First-principles data

compound  space group  system  functional  remark  result
L12 TaCo$_{3}$  -  $\mathrm{Re_{Ta}}$ defect, 1 in every 8 substituted  LDA  doubtful: it includes the strain energy of another functional's geometry  energy of substitution 0.83 eV
Zr$_{4}$AuAs (101) surface  P4/mcc  t$_{film}$ = 6.3 Å  r2SCAN  -  work function 3.58 eV
Ca$_{2}$AuGa (110) surface  P4/mmm  t$_{film}$ = 7.6 Å  r2SCAN  -  work function 3.25 eV
AgCu$_{2}$Zn$_{3}$  P4/mmm  -  r2SCAN  -  N(E) within ~0.2 eV of E$_{F}$ 0.237 states/eV per atom
BaPtAl$_{2}$ (11$\bar{2}$0) surface  R3m  t$_{film}$ = 10.9 Å  rMS-RPBEl  doubtful: it includes the strain energy of another functional's geometry  surface energy σ 0.78 J m-2
Ir$_{5}$Co (10$\bar{1}$0) surface  P$\bar{6}$2m  t$_{film}$ = 8.1 Å  PBEsol  not the ground state  magnetic moment per atom 0.27 μB per atom
Ba$_{2}$Pd$_{4}$InSn$_{3}$  P$\bar{4}$m2  neutral $\mathrm{V_{Pd}}$ defect (site 2 of 3), 30-site supercell  SCAN+rVV10  -  N(E) within ~0.4 eV of E$_{F}$ 0.565 states/eV per atom
Sc$_{2}$VAsO$_{8}$  I$\bar{4}$m2  -  r2SCAN  -  hole effective mass m$_{h}$* harmonically averaged over directions 3.554 m_0; polycrystalline shear modulus in the Voigt-Reuss-Hill approximation 65.56 GPa; Young's modulus (Voigt–Reuss–Hill average) 173.4 GPa; elastic modulus C$_{11}$ 276.2 GPa; elastic modulus C$_{12}$ 69.75 GPa; elastic modulus C$_{13}$ 113.3 GPa